{"compound": "Pb3STe2", "space_group": "P3m1", "method": "LDA", "remark": "doubtful", "E_f [eV per atom]": -0.29}
{"compound": "orthorhombic intermetallic Zr4InBi", "space_group": "Cmmm", "method": "MACE-MPA-0 (machine-learned potential)", "E_f [eV per atom]": -0.25}
{"compound": "trigonal Nb2WS2Se4", "space_group": "P3m1", "method": "r2SCAN+D3(BJ)", "E_f [eV per atom]": -0.92}
{"compound": "hexagonal intermetallic Ta4V3", "space_group": "P6/mmm", "method": "PET-MAD-S 1.6 (machine-learned potential)", "E_f [eV per atom]": -0.04}
{"compound": "Mg2InSbN4", "space_group": "Pmn21", "method": "SevenNet-l3i5+D3(BJ) (machine-learned potential)", "E_f [eV per atom]": -0.42}
{"compound": "Ga2Al2B3Sb7", "space_group": "R3m", "method": "LDA", "remark": "doubtful: it includes the strain energy of another functional's geometry", "E_f [eV per atom]": 0.24}
{"compound": "tetragonal niobium ruthenium nitride NbRuN", "space_group": "P4/nmm", "method": "BEEF-vdW", "E_f [eV per atom]": -0.55}
{"compound": "BaAuP", "space_group": "I-4m2", "method": "LDA", "E_f [eV per atom]": -0.89}